Calculated properties

180° domain wall lying on (11-20) in R3c LiNbO3, Y wall, -1% biaxial strain perpendicular to the polar axis
functional: r2SCAN
domain wall width (2ξ, tanh profile): 2.5 Å